Computed values

| Formula | Space group | System | Method | Remark | Surface energy per unit area [J m⁻²] |
|---|---|---|---|---|---|
| hcp Ru | P63/mmc | (10-10) surface, 7.1 Å film | DFT-PBE | - | 2.93 |
| GaAlNAs | P3m1 | (11-20) surface, 3.6 Å film | DFT-PBEsol | doubtful: it includes the strain energy of another functional's geometry | 0.17 |
| Li2AgCl3 | Immm | (010) surface, 13.1 Å film | DFT-PBEsol | - | 0.17 |
| (100) tetragonal Ba<sub>2</sub>TiMnSb<sub>4</sub> surface | I-4m2, #119 | t<sub>film</sub> = 11.1 Å | PET-OMat-S (machine-learned potential) | - | 0.61 |